Computed values

## C8H2Mn2O6 [R-3], (02-21) slab, outermost layer half a plane of O, subsurface O, half a plane of O, C, H, Mn, HO, Mn, HC, O, C, C2O2, 2 C, MnC, C, O, CO, 2 C, 2 C, CO, O, C, MnC, 2 C, C2O2, C, O, HC, Mn, HO, Mn, H, C, 2 O, O, O, 2 O and C, from the bulk band edges
r2SCAN+rVV10 results
electron affinity: 4.0 eV

## Ba2IrO5 [Pnma], (101) slab, outermost layer 2 O, subsurface Ba, from the bulk band edges
hybrid DFT (HSE06) results
electron affinity: 3.4 eV

## silver zinc pyrophosphate (Ag2ZnP2O7) [P42/mnm], (001) slab, outermost layer half a plane of Ag, subsurface 7 O, from the bulk band edges
DFT (r2SCAN) results
electron affinity: 2.8 eV

## ZnIn2SnAs4 [I-42m], (001) surface, ending in half a plane of In over 2 As, from the bulk band edges
r2SCAN+rVV10 results
electron affinity: 4.4 eV

## HT-K2LiAlF6, (11-20) slab, outermost layer 2 F, subsurface K2LiAlF2, from the bulk band edges
DFT (r2SCAN) results
electron affinity: 0.3 eV

## CaNiP2O7 [P-1], (001) slab, outermost layer 2 O, subsurface O, from the bulk band edges
hybrid DFT (HSE06) results
electron affinity: 2.9 eV

## SnGeO4 [Cmmm], (100) surface, ending in O over SnGeO2, from the bulk band edges
DFT (r2SCAN) results
electron affinity: 6.8 eV

## Ba2Cu2O5 [Pna21], (110) slab, outermost layer O (out of BaO), subsurface Cu, Ba, half a plane of O, Ba (out of BaO) and BaO, from the bulk band edges
hybrid DFT (HSE06) results
electron affinity: 2.2 eV

## ordered In0.5Al0.5N [Pna21], (010) slab, outermost layer N, subsurface InAl, from the bulk band edges
DFT (r2SCAN) results
electron affinity: 3.9 eV

## Ni3Se4O10Cl2 [C2/m], (010) slab, outermost layer NiCl2, subsurface 3 O, from the bulk band edges
r2SCAN+U results
electron affinity: 3.8 eV

## Mg6HfS8 [Fm-3m], (100) surface, ending in Mg2HfS4 over Mg4S4, from the bulk band edges
DFT (r2SCAN) results
electron affinity: 3.1 eV

## germanium telluride (GeTe) [Pnma], (101) slab, outermost layer Ge, subsurface Ge, from the bulk band edges
r2SCAN+rVV10 results
electron affinity: 4.3 eV
expt.: GeTe (R3m): electron affinity 4.2 eV (2e+20 carriers per cm³, from Al-Al2O3-GeTe junction, tunnelling)